DFT results

Q: What does HSE06 give for the (100) face of V2PtSi2 (P4/mbm) (6.2-Å-thick slab)?
A: The E_vac − E_F is 4.04 eV.

Q: What does r²SCAN give for Hf3Ta2S3Se7 (P3m1)?
A: The electronic density of states near the Fermi level (within about 0.4 eV) is 0.310 states/eV per atom.